formula & theory & remark & E_vf of Ru [eV] & self-interstitial formation energy in Ru [eV] \\
\hline
Ru self-diffusion in bulk hcp Ru & r²SCAN & this method missed its lab check & 2.89 & 8.69 \\